DFT results

| Formula | Symmetry | Case | Method | Remark | Specific surface energy [J m⁻²] |
|---|---|---|---|---|---|
| PtNi2Ge4 | R-3m | (10-11) surface, 9.8 Å film | r²SCAN-L | doubtful: it includes the strain energy of another functional's geometry | 0.93 |
| L10 CoNi | P4/mmm | (110) surface, 5.1 Å film | TM | doubtful: it includes the strain energy of another functional's geometry | 3.05 |
| TiPdGe | P-6m2 | (11-20) surface, 10.6 Å film | DFT-r2SCAN | - | 1.75 |
| Ag8Cu | P-1 | (001) face, 18.3 Å thick | DFT-PBEsol | - | 1.21 |